Calculated properties

[HSE06@PBE] CaCH2O3Cl in C2/m: computed energy gap = 5.21 eV
[HSE06@PBE] Ga2GeSiO7 (0 1 0) in Cm, 4.1 Å thick: computed energy gap = 3.47 eV
[HSE06@PBE] lithium hydroxide (LiOH) in P4/nmm, two-dimensional structure, 4-layer-thick film: computed energy gap = 5.51 eV
[PBE] manganese bismuth (MnBi) in P63/mmc, (11-20) facet, 8.6 Å thick: computed energy gap = 0.00 eV; vs observed: bulk MnBi (low-temperature phase, NiAs type, P63/mmc): band gap = 0 eV (metallic, no gap)
[PBE] wurtzite gallium nitride (10-10), 8.4 Å thick: computed energy gap = 1.50 eV; vs observed: bulk GaN (hexagonal, P63mc): band gap = 3.4 eV
[LDA] cesium tetrabromoaluminate (CsAlBr4) in Pnma, (1 0 0) facet, 12.6 Å thick: computed energy gap = 4.10 eV
[LDA] AlBNSb (11-20) in R3m, 6.8 Å thick: computed energy gap = 0.33 eV
[r2SCAN] tantalum pentoxide (Ta2O5) in Pmmn: computed energy gap = 2.73 eV; vs observed: Ta2O5 (phase not stated): band gap = 4.2 eV (300 K)
[RPBE] Ru2Ir, (0001)-oriented slab, ≈13-Å-thick layer, film plane {111} in the underlying cubic frame, outermost Ru exchanged for Co: computed energy gap = 0.00 eV
[PBE0@PBE] zinc blende aluminum arsenide (1 1 0), 8.1 Å thick: computed energy gap = 2.45 eV; vs observed: bulk AlAs (F-43m): band gap = 2.16 eV (approximate)
[PBE0@PBE] HfMoO5 in Pmn21, (100) surface, 5.7 Å film: computed energy gap = 4.91 eV
[revPBE] AgPb in Pm-3m: computed energy gap = 0.00 eV